Computed values

When Al₃Ni in Pm3̄m is calculated with MACE-MPA-0 (machine-learned potential), the energy of mixing from Al and Ni in the Fm-3m structure is -221.8 meV/atom.